DFT results

cubic PbHfO3 [Pm-3m], at 3 GPa by DFT-PBEsol → a-axis lattice constant 4.103 angstrom, ρ 10.43 g/cm³, mean nearest-neighbour (NN) spacing 2.221 angstrom, shortest bond length from O to its first coordination sphere 2.051 angstrom, longest O bond length in the first coordination shell 2.051 angstrom, ΔV/V -1.595 %
ordered W0.5Mo0.5SSe [No. 8] by PBE+D3(BJ) → a-axis lattice constant 25.48 angstrom, lattice parameter b 3.213 angstrom, c-axis length 5.561 angstrom, ρ 7.491 g/cm³, mean nearest-neighbour (NN) spacing 2.446 angstrom, interaxial angle β in the conventional cell 102.2 deg
GaInAsSb [P3m1] by DFT-PBE → a-axis lattice constant 4.385 angstrom, c-axis length 21.52 angstrom, ρ 5.298 g/cm³, mean nearest-neighbour (NN) spacing 2.637 angstrom, shortest bond length from Sb to its first coordination sphere 2.680 angstrom, longest Sb bond length in the first coordination shell 2.870 angstrom
ordered Ga0.5Al0.5Sb [No. 156] by DFT (LDA) → a-axis lattice constant 4.295 angstrom, c-axis length 7.083 angstrom, ρ 4.993 g/cm³, mean nearest-neighbour (NN) spacing 2.634 angstrom, shortest bond length from Al to its first coordination sphere 2.639 angstrom, longest Al bond length in the first coordination shell 2.665 angstrom
ordered Mo0.75W0.25Se2 [No. 44] by r2SCAN+rVV10 → a-axis lattice constant 3.309 angstrom, lattice parameter b 26.26 angstrom, c-axis length 5.732 angstrom, ρ 7.358 g/cm³, mean nearest-neighbour (NN) spacing 2.531 angstrom
2H-SiC [P63mc], -2.25% uniaxial strain along [11-20] by DFT-PBEsol → a-axis lattice constant 3.071 angstrom, c-axis length 5.060 angstrom, ρ 3.267 g/cm³, mean nearest-neighbour (NN) spacing 1.868 angstrom, shortest bond length from C to its first coordination sphere 1.868 angstrom, longest C bond length in the first coordination shell 1.895 angstrom; vs experiment: unstrained SiC (2H wurtzite, P63mc): density = 3.2 g/cm³ (single crystal, X-ray density, X-ray diffraction); unstrained SiC (α, wurtzite, P63mc): a = 3.081, c = 5.039 Å
AuIn [No. 123] by DFT-r2SCAN → a-axis lattice constant 3.768 angstrom, c-axis length 2.898 angstrom, ρ 12.59 g/cm³, mean nearest-neighbour (NN) spacing 2.898 angstrom
CaH2 [No. 136], under 16 GPa by DFT-PBE → a-axis lattice constant 4.341 angstrom, c-axis length 3.637 angstrom, ρ 2.040 g/cm³, mean nearest-neighbour (NN) spacing 2.019 angstrom, average distance from the Ca site to its 6 nearest neighbors 2.073 angstrom; vs experiment: CaH2 (Pnma) at ambient pressure: density = 1.9 g/cm³ (298 K)
BrMoTe4, isolated sheet by DFT-PBEsol → a-axis lattice constant 6.768 angstrom, lattice parameter b 15.71 angstrom, mean nearest-neighbour (NN) spacing 2.749 angstrom, thickness between the outermost atoms 4.544 angstrom, shortest bond length from Te to its first coordination sphere 2.694 angstrom, longest Te bond length in the first coordination shell 2.934 angstrom
CaCl5Ti [No. 15] by DFT-PBEsol → a-axis lattice constant 10.94 angstrom, lattice parameter b 7.793 angstrom, c-axis length 9.253 angstrom, ρ 2.447 g/cm³, mean nearest-neighbour (NN) spacing 2.424 angstrom, interaxial angle β in the conventional cell 114.2 deg
ordered Hg0.5Mg0.5Se [No. 156], under 1 GPa by DFT-PBE → a-axis lattice constant 4.317 angstrom, c-axis length 6.988 angstrom, ρ 5.636 g/cm³, mean nearest-neighbour (NN) spacing 2.615 angstrom, average distance from the Mg site to its 4 nearest neighbors 2.596 angstrom
GeInScSe4 [No. 119], (001) biaxial strain, ε = +1% by DFT-PBEsol → a-axis lattice constant 5.528 angstrom, c-axis length 10.89 angstrom, ρ 5.470 g/cm³, mean nearest-neighbour (NN) spacing 2.691 angstrom, shortest bond length from Sc to its first coordination sphere 2.675 angstrom, longest Sc bond length in the first coordination shell 2.764 angstrom